Calculated properties

compound, symmetry, system, method, remark, result
MgLaNi₂As₂, P3̄m1, "(112̄0)-oriented surface, film 8.2 angstroms in thickness", HSE06, doubtful: it includes the strain energy of another functional's geometry, specific surface energy 1.10 J/m²
CsAcS₂, R3̄m, "(112̄0)-oriented surface, film 4.4 angstroms in thickness", HSE06, -, E_vac − E_VBM 5.00 eV
Ga₃AlPAs₃, P3m1, "Sb_P defect, 1/4 substitution", HSE06, -, theoretical largest spacing between adjacent energy levels near the Fermi level 1.487 eV; theoretical E_LUMO − E_HOMO 1.487 eV
WTe₂, P6̄m2, "2D sheet, 3 layers thick", HISS, doubtful, E_vac − E_CBM 3.61 eV
RbBaBr₃, Pmmn, "(100)-oriented surface, film 9.8 angstroms in thickness", LDA, doubtful: it includes the strain energy of another functional's geometry, specific surface energy 0.27 J/m²
Fr₃K₂AgSb₂, R3̄m, "Sn_Sb defect, 1/8 substitution", r²SCAN, -, a-axis length 6.365 Å; length of lattice vector c 29.88 Å; mean distance between the dopant and the closest atom 2.721 Å; relative change in volume per atom 0.825 %
Sr₃As₂P, P6̄2m, -, r²SCAN, -, enthalpy of formation -1.28 eV per atom
IrRh₂, I4₁/amd, -, PBEsol, -, mean atomic volume 13.7 Å³ per atom
Al2Te2Se, I41md, -, PBEsol, -, highest zone-center phonon frequency of the computed cell 418.0 cm^-1
Ba₂WO₅, Pnma, "Pd_W defect, 1/4 substitution", MS1, -, net spin magnetisation per cell 2 μ_B; maximum spin magnetic moment on a single atom 0.422 μ_B
Ba₂Sr₆Ca, C2/m, "(100)-oriented surface, film 18.7 angstroms in thickness", r2SCAN+SOC, -, vacuum work function 2.46 eV
Ba₄Cd₂As₃P, Cm, -, r²SCAN, -, mean atomic volume 32.4 Å³ per atom
Cs₂NbOCl₅, I4mm, "Br_Cl defect (site 1 of 2), 1/20 substitution", r2SCAN+rVV10, -, substitution energy 0.42 eV
wurtz-kesterite Li₂ZnSnSe₄, -, "Te_Se defect (site 2 of 4), 1/16 substitution", vdW-DF-cx, doubtful: it includes the strain energy of another functional's geometry, substitution energy 0.62 eV
Hf₅TaW₂C₈, P2/m, -, MACE-MPA-0 (machine-learned potential), -, mean atomic volume 11.7 Å³ per atom
Hf₃Co₂Zn₃, P31m, "V_Zn⁰ defect, cell size N_atoms = 24", r²SCAN, -, DOS within ~0.4 eV of E_F 0.642 states/eV per atom